Calculated properties

Cs2SnTeO6 (R3) by DFT-LDA (remark: doubtful: it includes the strain energy of another functional's geometry) => formation energy -1.82 eV/atom
In2Al5As4P3 (R3m), (0001)-plane biaxial strain: +1% by r2SCAN meta-GGA => static dielectric constant 11.0
HfZrTiN3 (P3m1) by SCAN => density of states within about 0.2 eV of the Fermi level 0.344 states/eV per atom
Ca2SnSe3 (P-3m1) by PET-OMAD-S (machine-learned potential) => shear modulus (Hill average) 30.00 GPa, Young's modulus (Hill average) 75.18 GPa, elastic constant C11 85.85 GPa, elastic constant C12 26.42 GPa, elastic constant C13 37.53 GPa, elastic constant C33 82.00 GPa
Mg2HgZn5S8 (P3m1) by DFT-LDA => computed smallest direct gap 0.989 eV
NiGaSn (F-43m) by r2SCAN meta-GGA => volume 17.2 Å³/atom
CoGe2 (Fm-3m) by HISS (remark: without LO-TO splitting) => highest zone-center phonon 249 cm-1
K2CaTiS4 (P2/m) by r2SCAN+D3(BJ)-ATM => formation energy -1.80 eV/atom